Q: What does rev-vdW-DF2 give for Re on Mo's site beside O on S's site in free-standing monolayer 2H-MoS2 (remark: not checked against measurements)?
A: The formation energy when neutral (from hcp Re, O2 gas, bcc Mo and α-S) is 0.67 eV.

Task: estimate the HSE06 hybrid DFT result for a single W vacancy in suspended monolayer 2H-WSe2 subjected to 4% equibiaxial tension (remark: not checked against measurements).
Answer: formation energy for charge state q = 0, with μ_W from body-centered cubic W 5.19 eV, ΔEf, neutral charge state, W-rich conditions 5.19 eV and ΔEf, neutral charge state, Se-rich conditions 3.38 eV

Task: estimate the r2SCAN+rVV10 result for vacancy–substitutional complex V_S–Fe_W in a freestanding 2H-WS2 sheet (remark: not checked against measurements).
Answer: formation energy when neutral (from bcc Fe, bcc W and α-S) 5.11 eV

Task: estimate the r2SCAN+rVV10 result for the Sn adatom defect in free-standing monolayer MoTe2 (2H phase) (remark: not checked against measurements).
Answer: E_form of the neutral defect relative to bulk α-Sn 2.26 eV

Task: estimate the rev-vdW-DF2 result for Se-site H in free-standing 2H-MoSe2 single layer (remark: not checked against measurements).
Answer: neutral defect formation energy referenced to H2 gas and solid Se 2.34 eV

Task: estimate the rev-vdW-DF2 result for hydrogen atom replacing selenium in a free-standing 1T-PtSe2 monolayer (remark: depends on the cell's size; a lower bound, as the guest's own compounds aren't counted; not checked against measurements).
Answer: E_form of the neutral defect, Pt-rich, H reference: H2 gas 1.37 eV and E_form of the neutral defect, Se-rich, H reference: H2 gas 1.81 eV